Simulation summary

crystal & space group & system & method & remark & density of states within about 0.4 eV of the Fermi level [states/eV per atom] & largest spin moment on one atom [μB] \\
\hline
Cu2Ti3CrS8 & R-3m & neutral chromium-on-titanium antisite, supercell size: 28 atoms & r2SCAN+rVV10 & not the ground state & 0.282 & 2.836 \\